DFT results

Compound	Space group	Case	Theory	Remark	Result
cubic CoCuAl	F-43m, #216	(110)-oriented surface, slab thickness = 7.7 Å	GGA-PBEsol	-	E_vac − E_F 4.5 eV
hexagonal HfWN2	P-6m2, #187	-	PET-OMat-S (machine-learned potential)	-	atomic volume 11 Å^3/atom
AuCuAl4	Cmme	(110) surface, 8.8 Å film	r²SCAN	-	E_vac − E_F 4.4 eV
monoclinic ordered InP0.4As0.6	Cm, #8	neutral As vacancy (VAs) (site 1 of 3), supercell size: 30 atoms, reference: pure elements	GGA-PBEsol	doubtful	defect formation enthalpy ΔH_f 2.2 eV